Computed values

Formula, System, Functional, Remark, a_iso(⁷³Ge) [MHz], Anisotropic ⁷³Ge hyperfine coupling constant b (A∥ = a + 2b) [MHz]
diamond-cubic Ge, "Ru substitutional (Ru_Ge), at the measured lattice, charge -1, spin 1/2, about C3v symmetry, nucleus: Ge with 4 Ge at 2.44 to 2.45 Å, 7.94 Å from the atom with the most spin, mean of 3 alike", HSE06, "sensitive to the k-mesh; rough, as it's sensitive to the k-mesh; the isotropic part lacks core polarization", -12.1, -0.37